When Ba2Ag4InPb3 (P-4m2) is calculated with r2SCAN+rVV10+SOC, the volume is 27 Å³ per atom.
When the Mn-Co-Al compound Mn4CoAl5 (#123) ((001)-plane biaxial strain: +0.5%) is calculated with DFT (PBEsol), the density of states within about 0.2 eV of the Fermi level is 0.478 states/eV per atom, the spin polarisation near the Fermi level is -27.59 %, the largest spin moment on one atom is 2.228 μB, the energy relative to the unstrained cell is 0.344 meV/atom and the mean in-plane stress, positive in tension is 0.903 GPa.